Relaxed structures from a DFT study of Al(C2H5)3 adsorbed on Al-terminated Al3Ti(110) precovered with 17.1 Al per nm²

They can include metastable forms and reference structures, such as a clean host or a free molecule. Learned potentials proposed many of the starting structures, and made any amorphous part.

A slab (Al91C6H15Ti18), relaxed in rev-vdW-DF2 with the first 48 atoms held:
130
Lattice="10.842 0 0 -2.7105 12.9145 0 0 0 30" pbc="T T F"
Al 1.355 2.152 6
Al 4.066 2.152 6
Al 6.776 2.152 6
Al 9.487 2.152 6
Al -1.355 6.457 6
Al 1.355 6.457 6
Al 4.066 6.457 6
Al 6.776 6.457 6
Al -1.355 10.762 6
Al 1.355 10.762 6
Al 4.066 10.762 6
Al 6.776 10.762 6
Al 0 0 7.355
Ti 2.711 0 7.355
Al 5.421 0 7.355
Ti 8.132 0 7.355
Ti 0 4.305 7.355
Al 2.71 4.305 7.355
Ti 5.421 4.305 7.355
Al 8.132 4.305 7.355
Al 0 8.61 7.355
Ti 2.711 8.61 7.355
Al 5.421 8.61 7.355
Ti 8.131 8.61 7.355
Al 1.355 2.152 8.71
Al 4.066 2.152 8.71
Al 6.776 2.152 8.71
Al 9.487 2.152 8.71
Al -1.355 6.457 8.71
Al 1.355 6.457 8.71
Al 4.066 6.457 8.71
Al 6.776 6.457 8.71
Al -1.355 10.762 8.71
Al 1.355 10.762 8.71
Al 4.066 10.762 8.71
Al 6.776 10.762 8.71
Ti 0 0 10.066
Al 2.711 0 10.066
Ti 5.421 0 10.066
Al 8.132 0 10.066
Al 0 4.305 10.066
Ti 2.71 4.305 10.066
Al 5.421 4.305 10.066
Ti 8.132 4.305 10.066
Ti 0 8.61 10.066
Al 2.711 8.61 10.066
Ti 5.421 8.61 10.066
Al 8.131 8.61 10.066
Al 1.355 2.153 11.407
Al 4.065 2.151 11.411
Al 6.776 2.15 11.411
Al 9.487 2.152 11.407
Al 1.356 6.457 11.409
Al 4.064 6.456 11.407
Al 6.777 6.456 11.408
Al 9.485 6.456 11.406
Al -1.354 10.762 11.411
Al 1.355 10.762 11.409
Al 4.066 10.761 11.411
Al 6.775 10.762 11.409
Ti -0.001 4.301 12.711
Ti 5.42 4.305 12.706
Ti 2.71 8.607 12.713
Ti 8.131 8.606 12.706
Ti -0.002 12.911 12.721
Ti 5.422 12.911 12.721
Al 2.711 4.303 12.863
Al 8.13 4.301 12.862
Al 0 8.599 12.854
Al 5.42 8.598 12.857
Al -2.711 12.913 12.853
Al 2.71 12.91 12.862
Al 4.064 2.149 14.129
Al 6.776 2.146 14.132
Al 9.489 2.148 14.127
Al 1.353 2.15 14.127
Al 1.355 6.445 14.133
Al 4.063 6.445 14.13
Al 6.777 6.446 14.13
Al 9.487 6.447 14.125
Al -1.352 10.743 14.131
Al 1.356 10.749 14.133
Al 4.065 10.748 14.134
Al 6.773 10.742 14.129
Al -0.001 4.27 15.514
Al 5.418 4.291 15.504
Al 2.71 8.586 15.52
Al 8.132 8.58 15.504
Al 0.009 12.884 15.53
Al 5.42 12.885 15.53
Al 0.005 8.577 15.729
Al 5.418 8.573 15.731
Al 8.135 12.841 15.697
Al 2.715 12.874 15.743
Al 2.703 4.264 15.767
Al 8.134 4.269 15.755
Al 4.081 2.125 16.947
Al 1.369 2.076 16.963
Al 6.771 2.123 16.957
Al 9.482 2.083 16.951
Al 1.353 6.421 16.974
Al 4.062 6.421 16.974
Al 6.778 6.424 16.967
Al 9.485 6.436 16.963
Al -1.352 10.702 16.97
Al 1.354 10.719 16.98
Al 4.069 10.717 16.974
Al 6.775 10.699 16.972
H 2.104 0.058 18.892
H 6.29 12.78 18.875
H 9.242 4.399 19.091
Al 0.016 1.629 19.534
C 9.256 0.424 19.795
C 1.748 0.607 19.783
H 7.533 1.785 19.766
H 3.241 2.22 19.76
H 0.878 4.034 19.765
C 9.597 4.332 20.136
C 0.037 3.497 20.244
C 7.984 1.013 20.414
C 2.901 1.397 20.414
H -1.112 5.367 20.496
H 6.963 12.564 20.472
H -1.29 12.721 20.479
H 7.208 0.247 20.586
H 3.783 0.766 20.618
H 8.77 3.891 20.712
H 0.334 3.415 21.31
H 8.188 1.496 21.383
H 2.603 1.862 21.367

A slab (Al91C6H15Ti18), relaxed in rev-vdW-DF2 with the first 48 atoms held:
130
Lattice="10.842 0 0 -2.7105 12.9145 0 0 0 30" pbc="T T F"
Al 1.355 2.152 6
Al 4.066 2.152 6
Al 6.776 2.152 6
Al 9.487 2.152 6
Al -1.355 6.457 6
Al 1.355 6.457 6
Al 4.066 6.457 6
Al 6.776 6.457 6
Al -1.355 10.762 6
Al 1.355 10.762 6
Al 4.066 10.762 6
Al 6.776 10.762 6
Al 0 0 7.355
Ti 2.711 0 7.355
Al 5.421 0 7.355
Ti 8.132 0 7.355
Ti 0 4.305 7.355
Al 2.71 4.305 7.355
Ti 5.421 4.305 7.355
Al 8.132 4.305 7.355
Al 0 8.61 7.355
Ti 2.711 8.61 7.355
Al 5.421 8.61 7.355
Ti 8.131 8.61 7.355
Al 1.355 2.152 8.71
Al 4.066 2.152 8.71
Al 6.776 2.152 8.71
Al 9.487 2.152 8.71
Al -1.355 6.457 8.71
Al 1.355 6.457 8.71
Al 4.066 6.457 8.71
Al 6.776 6.457 8.71
Al -1.355 10.762 8.71
Al 1.355 10.762 8.71
Al 4.066 10.762 8.71
Al 6.776 10.762 8.71
Ti 0 0 10.066
Al 2.711 0 10.066
Ti 5.421 0 10.066
Al 8.132 0 10.066
Al 0 4.305 10.066
Ti 2.71 4.305 10.066
Al 5.421 4.305 10.066
Ti 8.132 4.305 10.066
Ti 0 8.61 10.066
Al 2.711 8.61 10.066
Ti 5.421 8.61 10.066
Al 8.131 8.61 10.066
Al 1.357 2.153 11.408
Al 4.065 2.154 11.409
Al 6.778 2.154 11.408
Al 9.486 2.154 11.409
Al -1.355 6.459 11.409
Al 1.356 6.459 11.41
Al 4.067 6.457 11.402
Al 6.775 6.457 11.411
Al -1.356 10.763 11.41
Al 1.356 10.764 11.408
Al 4.065 10.763 11.41
Al 6.778 10.763 11.409
Ti 2.711 0.002 12.712
Ti 8.132 0.004 12.709
Ti 0.001 4.307 12.711
Ti 5.422 4.309 12.713
Ti 2.713 8.614 12.718
Ti 8.13 8.614 12.721
Al 0 0.014 12.858
Al 5.421 0.013 12.855
Al 2.711 4.309 12.86
Al 8.134 4.31 12.865
Al 0 8.616 12.856
Al 5.421 8.614 12.853
Al 1.357 2.165 14.134
Al 4.066 2.163 14.129
Al 6.778 2.167 14.131
Al 9.487 2.169 14.129
Al -1.355 6.469 14.129
Al 1.357 6.468 14.127
Al 4.07 6.465 14.117
Al 6.774 6.465 14.134
Al -1.355 10.779 14.133
Al 1.356 10.78 14.131
Al 4.064 10.783 14.129
Al 6.779 10.783 14.13
Al 2.714 0.026 15.516
Al 8.133 0.044 15.511
Al -0.004 4.336 15.514
Al 5.421 4.335 15.513
Al 2.713 8.651 15.527
Al 8.137 8.656 15.535
Al 0.005 0.05 15.735
Al 5.422 0.045 15.732
Al 2.708 4.342 15.744
Al 0.005 8.672 15.723
Al 5.426 8.685 15.707
Al 8.126 4.369 15.768
Al -1.337 6.528 16.949
Al 1.348 6.519 16.948
Al 4.057 6.518 16.927
Al 1.358 2.197 16.979
Al 4.065 2.189 16.97
Al 6.778 2.195 16.972
Al 9.483 2.201 16.966
Al 6.783 6.539 16.984
Al -1.355 10.817 16.974
Al 1.361 10.815 16.98
Al 4.064 10.83 16.961
Al 6.78 10.831 16.965
H 4.422 4.016 19.042
H 8.113 4.644 19.108
H 3.719 8.557 19.219
H 2.179 5.233 19.386
Al 5.252 6.443 19.564
H 6.105 9.495 19.604
H 7.832 7.115 19.765
C 4.256 4.723 19.88
C 4.385 8.193 20.023
C 7.873 4.961 20.139
C 2.766 4.805 20.219
C 7.176 6.323 20.166
H 2.326 3.817 20.442
C 5.382 9.293 20.415
H 7.241 4.168 20.569
H 4.889 10.253 20.646
H 4.803 4.269 20.732
H 8.824 4.962 20.699
H 3.704 7.983 20.871
H 2.582 5.449 21.094
H 7.004 6.621 21.225
H 5.975 9.009 21.299

A slab (Al91C6H15Ti18), relaxed in rev-vdW-DF2 with the first 48 atoms held:
130
Lattice="10.842 0 0 -2.7105 12.9145 0 0 0 30" pbc="T T F"
Al 1.355 2.152 6
Al 4.066 2.152 6
Al 6.776 2.152 6
Al 9.487 2.152 6
Al -1.355 6.457 6
Al 1.355 6.457 6
Al 4.066 6.457 6
Al 6.776 6.457 6
Al -1.355 10.762 6
Al 1.355 10.762 6
Al 4.066 10.762 6
Al 6.776 10.762 6
Al 0 0 7.355
Ti 2.711 0 7.355
Al 5.421 0 7.355
Ti 8.132 0 7.355
Ti 0 4.305 7.355
Al 2.71 4.305 7.355
Ti 5.421 4.305 7.355
Al 8.132 4.305 7.355
Al 0 8.61 7.355
Ti 2.711 8.61 7.355
Al 5.421 8.61 7.355
Ti 8.131 8.61 7.355
Al 1.355 2.152 8.71
Al 4.066 2.152 8.71
Al 6.776 2.152 8.71
Al 9.487 2.152 8.71
Al -1.355 6.457 8.71
Al 1.355 6.457 8.71
Al 4.066 6.457 8.71
Al 6.776 6.457 8.71
Al -1.355 10.762 8.71
Al 1.355 10.762 8.71
Al 4.066 10.762 8.71
Al 6.776 10.762 8.71
Ti 0 0 10.066
Al 2.711 0 10.066
Ti 5.421 0 10.066
Al 8.132 0 10.066
Al 0 4.305 10.066
Ti 2.71 4.305 10.066
Al 5.421 4.305 10.066
Ti 8.132 4.305 10.066
Ti 0 8.61 10.066
Al 2.711 8.61 10.066
Ti 5.421 8.61 10.066
Al 8.131 8.61 10.066
Al 1.356 2.152 11.409
Al 4.065 2.153 11.404
Al 6.777 2.154 11.41
Al 9.487 2.154 11.411
Al -1.355 6.458 11.409
Al 1.354 6.458 11.411
Al 4.067 6.458 11.41
Al 6.775 6.458 11.411
Al -1.356 10.763 11.41
Al 1.357 10.763 11.408
Al 4.065 10.763 11.408
Al 6.777 10.763 11.407
Ti 2.71 0.004 12.712
Ti 8.132 0.001 12.707
Ti 0.002 4.308 12.723
Ti 5.419 4.309 12.72
Ti 2.711 8.613 12.708
Ti 8.132 8.613 12.712
Al -0.002 0.002 12.865
Al 5.423 0.002 12.861
Al 2.711 4.308 12.852
Al 8.131 4.309 12.86
Al -0.001 8.621 12.856
Al 5.422 8.622 12.858
Al 1.357 2.157 14.132
Al 4.064 2.158 14.117
Al 6.777 2.16 14.128
Al 9.489 2.156 14.131
Al -1.355 6.472 14.133
Al 1.352 6.476 14.132
Al 4.068 6.477 14.131
Al 6.777 6.474 14.133
Al -1.356 10.774 14.132
Al 1.356 10.772 14.13
Al 4.066 10.773 14.13
Al 6.778 10.775 14.131
Al 2.714 0.029 15.511
Al 8.137 0.022 15.505
Al -0.002 4.336 15.538
Al 5.427 4.342 15.529
Al 2.711 8.64 15.509
Al 8.131 8.635 15.517
Al 5.425 0.034 15.749
Al 2.708 4.373 15.7
Al 8.135 4.352 15.735
Al -0.001 8.648 15.733
Al 5.422 8.645 15.738
Al 0.008 0.043 15.77
Al 4.083 2.218 16.92
Al 1.353 2.211 16.982
Al 6.79 2.195 16.954
Al 9.477 2.185 16.95
Al -1.353 6.508 16.975
Al 1.354 6.515 16.967
Al 4.069 6.508 16.98
Al 6.774 6.502 16.976
Al -1.355 10.796 16.971
Al 1.357 10.795 16.973
Al 4.064 10.797 16.971
Al 6.779 10.8 16.975
H 0.126 4.191 18.955
H 0.629 12.668 19.126
H 5.723 0.673 19.397
H 3.616 4.774 19.363
Al 2.892 2.29 19.53
H 5.07 3.78 19.47
H 0.295 1.796 19.834
C 3.606 0.459 19.937
C 4.05 3.895 19.877
C 0.385 3.974 20.008
C 0.999 2.58 20.16
C 5.103 0.357 20.255
H 1.082 4.766 20.328
H 2.704 12.244 20.511
H -0.543 4.097 20.592
H 3.015 0.112 20.809
H 5.385 1.003 21.102
H 1.172 2.371 21.239
C 4.123 4.158 21.394
H 4.729 5.048 21.633
H 3.124 4.323 21.83
H 4.574 3.31 21.933

A slab (Al91C6H15Ti18), relaxed in rev-vdW-DF2 with the first 48 atoms held:
130
Lattice="10.842 0 0 -2.7105 12.9145 0 0 0 30" pbc="T T F"
Al 1.355 2.152 6
Al 4.066 2.152 6
Al 6.776 2.152 6
Al 9.487 2.152 6
Al -1.355 6.457 6
Al 1.355 6.457 6
Al 4.066 6.457 6
Al 6.776 6.457 6
Al -1.355 10.762 6
Al 1.355 10.762 6
Al 4.066 10.762 6
Al 6.776 10.762 6
Al 0 0 7.355
Ti 2.711 0 7.355
Al 5.421 0 7.355
Ti 8.132 0 7.355
Ti 0 4.305 7.355
Al 2.71 4.305 7.355
Ti 5.421 4.305 7.355
Al 8.132 4.305 7.355
Al 0 8.61 7.355
Ti 2.711 8.61 7.355
Al 5.421 8.61 7.355
Ti 8.131 8.61 7.355
Al 1.355 2.152 8.71
Al 4.066 2.152 8.71
Al 6.776 2.152 8.71
Al 9.487 2.152 8.71
Al -1.355 6.457 8.71
Al 1.355 6.457 8.71
Al 4.066 6.457 8.71
Al 6.776 6.457 8.71
Al -1.355 10.762 8.71
Al 1.355 10.762 8.71
Al 4.066 10.762 8.71
Al 6.776 10.762 8.71
Ti 0 0 10.066
Al 2.711 0 10.066
Ti 5.421 0 10.066
Al 8.132 0 10.066
Al 0 4.305 10.066
Ti 2.71 4.305 10.066
Al 5.421 4.305 10.066
Ti 8.132 4.305 10.066
Ti 0 8.61 10.066
Al 2.711 8.61 10.066
Ti 5.421 8.61 10.066
Al 8.131 8.61 10.066
Al 1.356 2.153 11.41
Al 4.066 2.153 11.411
Al 6.777 2.154 11.408
Al 9.486 2.154 11.411
Al -1.354 6.459 11.409
Al 1.354 6.458 11.408
Al 4.066 6.457 11.407
Al 6.776 6.459 11.41
Al -1.356 10.762 11.411
Al 1.355 10.763 11.409
Al 4.065 10.764 11.41
Al 6.778 10.763 11.403
Ti 2.708 0.004 12.725
Ti 8.133 0.004 12.719
Ti 0 4.31 12.711
Ti 5.422 4.306 12.709
Ti 2.71 8.608 12.705
Ti 8.132 8.616 12.716
Al -0.001 0.004 12.852
Al 5.42 0.004 12.861
Al 2.711 4.316 12.858
Al 8.131 4.316 12.855
Al 0.002 8.612 12.864
Al 5.42 8.613 12.861
Al 1.359 2.172 14.133
Al 4.067 2.165 14.135
Al 6.777 2.168 14.131
Al 9.486 2.172 14.131
Al -1.355 6.473 14.133
Al 1.354 6.472 14.129
Al 4.068 6.465 14.13
Al 6.777 6.467 14.129
Al -1.356 10.767 14.13
Al 1.355 10.765 14.131
Al 4.065 10.768 14.122
Al 6.779 10.772 14.121
Al 2.719 0.033 15.542
Al 8.133 0.035 15.527
Al 0.004 4.343 15.514
Al 5.427 4.324 15.511
Al 2.708 8.626 15.501
Al 8.133 8.648 15.52
Al 5.427 0.046 15.739
Al 0.008 0.071 15.707
Al 2.716 4.342 15.735
Al 8.136 4.345 15.731
Al 5.422 8.636 15.742
Al -0.007 8.661 15.775
Al 1.371 10.795 16.948
Al 4.056 10.792 16.938
Al 6.763 10.825 16.924
Al 1.363 2.212 16.974
Al 4.072 2.201 16.974
Al 6.785 2.203 16.978
Al 9.49 2.213 16.969
Al -1.352 6.494 16.976
Al 1.355 6.5 16.97
Al 4.071 6.489 16.975
Al 6.778 6.487 16.967
Al -1.352 10.829 16.994
H 5.055 12.601 19.019
H -0.059 12.715 18.977
H 7.447 8.403 19.062
H 5.051 9.289 19.423
H 10.135 0.517 19.506
Al 7.92 10.911 19.542
H -0.316 10.244 19.664
C 7.184 9.076 19.903
C -0.282 12.405 20.014
C 5.448 12.701 20.047
C -0.97 11.038 20.063
C 6.975 12.596 20.078
C 5.696 8.932 20.245
H 1.794 0.28 20.446
H 7.793 0.754 20.432
H 5.408 7.885 20.444
H 4.968 11.91 20.645
H 0.677 12.417 20.56
H 7.796 8.706 20.751
H 5.427 9.518 21.137
H -1.13 10.75 21.127
H 7.329 12.75 21.119
